Simulation summary

Crystal, Space group, Case, Method, Remark, Result
Sn2GeI6, "P-31m, no. 162", -, r2SCAN+rVV10, -, layer electron affinity 3.68 eV; layer thickness between outermost nuclei 3.64 Å; layer strain when freed 0.0 %; layer spacing in the crystal 7.00 Å; shortest contact between layers 4.14 Å
ordered W0.5Mo0.5Se2, "Cmm2, no. 35", "Mo interstitial, in the growth that favours it most", r2SCAN+rVV10 with HSE06 band edges, -, formation energy with Fermi level at valence band top (charge +4) 4.56 eV; formation energy with Fermi level at valence band top (charge +3) 3.77 eV; formation energy with Fermi level at valence band top (charge +2) 3.57 eV; formation energy with Fermi level at valence band top (charge +1) 3.86 eV; formation energy with Fermi level at valence band top (charge 0) 4.87 eV; formation energy with Fermi level at valence band top (charge -1) 6.06 eV
K2Au2SnS4, P-1, "N on S's site, site 2i at 0.28 0.41 0.78", r2SCAN+rVV10 with HSE06 band edges, -, emission width at 300 K (hole capture at charge -1) 0.40 eV
ordered In0.125Ga0.875Sb, "F-43m, no. 216", "(110)-oriented surface, InGa3Sb4 termination above Ga4Sb4, from the bulk band edges", HSE06, -, ionization potential 4.76 eV
CaV0.25Mn0.75O3, Pnma, random alloy, HSE06, -, theoretical band gap 1.26 eV
beta-potassium bismuth sulfide, -, Ni incorporated on the Bi sublattice, HSE06, -, transition level above valence band (+3/+2) 0.02 eV; transition level below conduction band (+3/+2) 2.12 eV; transition level above valence band (+2/-1) 0.66 eV; transition level below conduction band (+2/-1) 1.48 eV
α-quartz silica, "P3221, no. 154", "C–vacancy pair moving on the O sublattice, q=-2", HSE06, "The r2SCAN search in the smaller supercell gave a path whose top lies 0.4 eV above this path's highest saddle in that same cell; In r2SCAN a form with the empty site further from the guest, or the host further rearranged, lies up to 0.8 eV below the lowest compact form; The r2SCAN search in 72 sites also met a path whose top is at only about 4.2 eV; The lowest form's or the saddle's largest moves, in the smaller cell and then in HSE06, add up to over 0.8 Å, so HSE06's value is less sure", migration barrier (along [0 0 1]) 4.41 eV; top of the highest hop in which the guest moves 4.52 eV
β-silicon nitride, -, Mg incorporated on the Si sublattice adjacent to O at an interstitial site, PBE0, the host may rearrange around Mg_Si–O_i(-4); Mg_Si–O_i(-4) may not be converged; Mg_Si–O_i can rearrange into a lower defect, transition level above valence band (-2/-4) 3.87 eV